compound	symmetry	system	functional	remark	result
CoCl₂(101̄4) slab with one more CoCl₂ unit	-	reaction Co(PEt3)2* + 2 Cl* → CoCl2(PEt3)2(g) at the added Co atom (originally bonded to 4 Cl), surface area of 1.49 nm² per cell	ωB97M-V//r2SCAN+rVV10	not checked against measurements; another spin state is close in energy	desorption energy of the etch product 2.16 eV
an O vacancy near the interface of nitrided SiO2 on Si(001)	-	2.7 Å into the amorphous SiO2 from interface 1, at a site bonded to 2 Si	HISS	one site in one model; one charge is only metastable; the same calculation in HSE06 missed its lab check	transition level above valence band of Si (+2/+1) -1.09 eV; transition level above valence band of Si (+2/0) -1.30 eV; transition level above valence band of Si (+1/0) -1.50 eV
freestanding (010)-oriented ZrO₂ thin film 6 cation layers thick, cut from the ferroelectric orthorhombic Pca2_1 phase	-	polar along c, each face carrying 2 HCl per 27 Å² surface cell	r2SCAN+rVV10	not checked against measurements; the bare film is only metastable; sensitive to the arrangement of H	change in ionisation energy from the bare film (from the bulk band edge, mean of both faces) 1.08 eV
amorphous In2O3	-	In atom (neighbours O at 2.05, 2.07 and 2.10 Å; H at 1.75 Å; nearest metal In at 3.40 Å; 1.75 Å from the defect) at interstitial H (charge -1; as H on metal; nearest metals In at 1.7 Å, In at 2.2 Å, In at 2.6 Å, In at 2.8 Å and In at 2.9 Å)	r2SCAN ΔSCF	not checked against measurements; a learned potential made the glass; usually not the lowest form at this charge; without the cell's charged background, about 0.2 eV higher per unit of positive charge	core-level In 3d binding-energy shift (relative to its element's mean in the defect-free film) 0.10 eV
the reaction CH3CH2I* → CH2CH2I* + H* on Ru(0001) precovered with 1.3 cod per nm²	-	1.59 nm² cell, cod: 1,5-cyclooctadiene	rev-vdW-DF2	this method missed its lab check on clean surfaces' barriers; any barrier to entering the layer is left out; the saddle is mainly another motion than the bond's breaking; a reactant or product has no intact minimum; further bonds break past the saddle	energy of the transition state relative to the gas-phase reactant -1.12 eV
hexagonal molybdenum monocarbide	P6̄m2	Ca impurity, chemical-potential range limited by precipitation of the pure elements or by vacancies forming spontaneously, without other compounds as competing phases	PBEsol on r2SCAN geometries	the same calculation in r2SCAN missed its lab check; this route is in doubt	equilibrium activation energy of diffusion by Mo vacancies, from its most stable site (Mo-rich) 8.75 eV; equilibrium activation energy of diffusion by Mo vacancies, from its most stable site (C-rich) 8.30 eV
amorphous In-Ga-O with In:Ga = 3:1	-	H atom (neighbours Ga at 1.69 Å (which has 4 O), In at 2.30 Å (5 O), In at 2.32 Å (5 O); nearest O at 2.66 and 2.72 Å) at an O vacancy holding one H (charge +1; as H on metal; the missing O was bonded to 3 In and 1 Ga; nearest metals Ga at 1.8 Å, In at 2.2 Å, In at 2.3 Å, In at 2.8 Å and Ga at 3.4 Å)	LAK on r2SCAN geometries	such values missed their lab check, which had only other elements; a learned potential made the glass	quadrupole coupling C_Q of ²H 0.052 MHz; field-gradient asymmetry η 0.32
alpha-cristobalite SiO₂ (101) surface carrying 4.9 × 10¹⁴ single silanols/cm²	-	band of the antisymmetric C-H stretch of CH3 bonded to Si (6 modes per cell) at the reacting site after the step Hf-O-H* + SiMe3(NMe2) → Hf-O-SiMe3* + HNMe2 (earlier: HfCl4 binds at O-H and loses Cl as HCl, then H2O replaces the grafted group's Cl with OH, releasing HCl (three times)), in-plane cell area of 1.6 nm²	PBEsol	not checked against measurements; another conformer than in r2SCAN+rVV10; a dipole slope is far from the other methods'; the product may have lower forms	infrared intensity (per cell, field normal to the surface) 48 km/mol